Formula & Functional & Result \\
\hline
oxygen-decorated Σ5(210) grain boundary of copper (solute in interstice 1, 2-fold supercell) & LDA (VASP, on a learned potential's structure) & segregation energy per defect -1.27 eV; boundary energy 0.396 J/m² \\
a Σ11(113) grain boundary in Cu with C in hole 1 and C in hole 3, in a 3-fold cell & r2SCAN (CP2K, on a learned potential's structure) & specific resistance 0.6345 fΩ m² \\
S replacing Si at site 1, coordinated by 3 Ti and 3 Ge, in the amorphous layer of an a-Ti0.33(Si,Ge)0.67/Si0.5Ge0.5 contact (sample 4) & PET-MAD (a learned potential, unrelaxed) & segregation energy from the bulk -1.38 eV \\
O-doped Ir Σ11(113) GB (interstitial site 1) & PET-MAD (a learned potential) & segregation energy per defect -1.38 eV; boundary energy -1.34 J/m²; excess volume 0.894 Å \\
B hopping along Si³⁺-Si³⁺-O at a Si(001)/SiO2 interface, model B (entry 2: Si-Si 2.26 Å, Si-O-Si 125°) & PET-MAD (a learned potential) & energy change in the hop -2.97 eV; migration barrier 0.848 eV \\
Rh Σ3(111) with S_i at GB site 1 & PET-MAD (a learned potential) & segregation energy per defect -0.248 eV; boundary energy -0.587 J/m²; excess volume 1.59 Å \\
Ge diffusion via CH2–Si⁴⁺–CH2 (CH2 on O sites) around site 6 in Si(110)/SiO2 interface model D (∠Si–O–Si = 127° and 123°) & hybrid DFT (HSE06) & formation energy relative to the atom in crystalline Si 4.91 eV; energy change in the hop -0.838 eV; migration barrier 0.344 eV \\
Ga for Si in the film (site 5, with 6 Ti and 3 Si as neighbours) at a contact of amorphous Ti0.50Si0.50 on Si, sample 2 & r2SCAN (our DFT code, on VASP's structure) & segregation energy from the bulk -0.338 eV; shift of the electron barrier 0.00303 eV \\